Calculated properties

* reduced-density amorphous InGaZnO4 (ρ = 5.24 g cm⁻³), Zn atom (bonded to 4 O; 2.43 Å from the defect) at interstitial H (charge +1; as a hydroxyl; nearest metals Zn at 2.4 Å, In at 2.6 Å, In at 2.9 Å, In at 3.1 Å and Ga at 3.2 Å): LAK on r2SCAN geometries (remark: such values missed their lab check; a learned potential made the glass) quadrupole coupling C_Q of ⁶⁷Zn -21.3 MHz